Computed values

transition-state theory on rev-vdW-DF2//r2SCAN+rVV10 run on w-CoO(0001) with a bridging OH density of 5.7 × 10¹⁴ cm⁻² (Co native oxide model), reaction C2H3O2* + H2 → AcOH + H* at a full inhibitor layer of acetic acid (bound by AcOH + OH* → C2H3O2* + H2O; 5.7 per nm²), 1.40 nm² periodic slab, gas held at 10 Pa (remark: r2SCAN+rVV10 missed its lab check on layers' densities and losses; this method nearly closes the oxide's gap) finished: activation energy from the local Arrhenius slope for gaseous product desorption at 250 °C = 0.92 eV, log10(k_des/s⁻¹) of the gaseous product at 250 °C = 8.6
HSE06 on r2SCAN+rVV10 geometries run on Zr-doped t-HfO2 (P42/nmc) at 75% of cation sites, with dopants filling successive neighbouring cation planes perpendicular to the polar-phase b axis, no applied stress or strain, modeled with a Zr24Hf8O64 cell (remark: not checked against measurements) finished: E_HOMO − E_HOMO(polar Pca2_1 phase), anion-aligned = -0.21 eV, CBM relative to the polar Pca21 phase's CBM, anion-aligned = -0.03 eV
r2SCAN ΔSCF on r2SCAN+rVV10 geometries run on OH-terminated amorphous InGaZnO4 (6.9 OH nm⁻²), surface O atom (bonded to Ga and In, and to Al of the adsorbate; 0.4 Å below the adsorbate-free surface's top heavy atom; one of 2 alike) beside the adsorbed product of the step O-H* + O-AlMe2* → (O)2AlMe* + CH4 (earlier: AlMe3 monomer binds at O-H and loses Me as CH4), adsorption density 0.86 nm⁻² (remark: its lab check passed, but had no case like this; one small patch, and a learned potential made the glass; the surface is metastable, as it has a lower form; the product may have lower forms) finished: E_B(O 1s) (adsorbate-free surface E_vac = 0, calibrated to one experimental line) = 535.38 eV, O 1s core-level shift with respect to the substrate line = 0.83 eV, O 1s BE shift from the substrate line (initial-state part only) = 0.22 eV, O 1s XPS shift due to final-state effects, measured from the substrate's own peak = 0.61 eV
DFT-HSE06 run on zinc-blende GeSi (F-43m), interstitial Ru finished: nearest-neighbour distance d_NN of Ru (neighbour: Si), charge +1 = 2.42 Å
HSE06 on r2SCAN geometries run on extra Ru atom in OSG (SiCOH) with a methyl group on every Si, net charge +1, Fermi energy at midgap, cell average over ground-state sites (remark: not checked against measurements; the glass is a bond-switching model) finished: solution energy relative to an isolated Ru atom = -0.85 eV
DFT-PBEsol run on perovskite BaSnO3, (001) film at +3% biaxial strain, space group Fmmm, pseudocubic axes a ≤ b, single domain at 0 K and fixed strain (remark: not checked against measurements; its symmetry isn't settled; the gap is narrow, which makes responses unsure) finished: avg. static dielectric constant κ = 25.3, static out-of-plane permittivity = 19.4, a-axis static dielectric constant = 27.4, total (electronic + ionic) dielectric constant along b = 29.1, static dielectric constant along c = 19.4
DFT-r2SCAN run on nitrogen-doped polar orthorhombic ZrO2 (space group Pca2_1), N on 3.12% of anion sites, compensating V_O on 1.56% of O sites, (111) epilayer, biaxial strain ε_∥ = -2%, cell contents Zr32O61N2 (remark: not checked against measurements) finished: cell length a = 5.235 Å, unit-cell parameter b = 5.052 Å, unit-cell edge c = 5.084 Å
r2SCAN+rVV10 run on a-SiO2 with a surface fluorine concentration of 4.1 at./nm², etch step (*O)SiF3 + CH3F(g) → *OCH3 + SiF4(g) (CH3F breaking the last Si-O back bond; once the site has reacted with 1 HF), reaction site: Si, initial bonds to F: 1.56, 1.57 and 1.57 Å, to O: 1.61 Å, bond broken: 1.61 Å, cell area: 1.45 nm² (remark: one edge is a state of the slab's back; one patch of a glass that a learned potential made; one site of one small amorphous model; the surface is metastable, as it has a lower form) finished: E_LUMO of the reacted slab (E_vac = 0, any gas product removed) = -2.22 eV
transition-state theory on rev-vdW-DF2//r2SCAN+rVV10 (no better than guessing on published processes) run on Mo(110) (bare) versus β-phase Si3N4(0001) terminated by OH at 6.0 per nm² and NH at 6.0 per nm², initial uptake of bis(tert-butylimido)bis(dimethylamido)molybdenum with no inhibitor, precursor gas at 10 Pa (remark: this method missed its lab check on sticking probabilities; first steps on ideal surfaces, not a film's selectivity; the slab has a lower form; this approach missed its lab check on selectivity; uptake on Mo(110) may be too high) finished: base-10 logarithm of the Mo(110)-to-hydroxylated-Si3N4 uptake rate ratio at 150 °C = 0.0, base-10 logarithm of the Mo(110)-to-hydroxylated-Si3N4 uptake rate ratio at 250 °C = 0.9, base-10 logarithm of the Mo(110)-to-hydroxylated-Si3N4 uptake rate ratio at 350 °C = 2.1
DFT-PBEsol run on aluminum-doped tetragonal HfO2 (space group P42/nmc) with Al on 12.5% of its cation sites and compensating vacancies on 3.12% of its O sites, Hf28Al4O62 SQS supercell, one configuration, matched to the polar phase's (001) plane at -2% biaxial strain, own lowest-energy orientation (remark: not checked against measurements; the tetragonal cell is distorted, and is tetragonal only on average) finished: tr(ε_∞)/3 = 4.85
DFT-r2SCAN run on In-Ga-O in the amorphous phase (In:Ga at. ratio 3:1), In atom (bonded to 5 O; 3.90 Å from the defect) at an O vacancy holding two H (charge 0; as two H on metals; the missing O was bonded to 1 In and 2 Ga; nearest metals Ga at 1.8 Å, In at 2.2 Å, Ga at 2.5 Å, Ga at 2.9 Å and Ga at 3.5 Å) (remark: not checked against measurements; a learned potential made the glass; with the core hole its sign may differ) finished: In 1s BE shift (initial state only) vs. mean In BE of the defect-free film = 0.18 eV, initial-state ΔBE(In 1s) vs. the same atom without the defect = 0.22 eV
CCSD(T)//ωB97X-D3(BJ) run on the gas-phase dissociative electron attachment e⁻ + RuCl2(OH) → RuCl2⁻ + OH (remark: not checked against measurements; a ground state's spin is unsure) finished: reaction threshold energy from thermochemistry at 0 K = -0.20 eV